PaRh2Pt in P4/mmm / DFT (r2SCAN) / enthalpy of formation: -1.04 eV per atom
Li2Tl2ThS4 in C2/m / DFT (r2SCAN) / enthalpy of formation: -1.41 eV per atom
C6H20N3O8P in P21 / r2SCAN with spin–orbit coupling / r2SCAN+SOC band gap: 5.15 eV
HSO3F (fluorosulphonic acid) in P2_12_12_1 / r2SCAN+rVV10 shifted to the HSE06 gap / n (E ∥ a, λ = 589 nm): 1.46 / refractive index nb at 589 nm: 1.54 / RI at 589 nm (along c): 1.55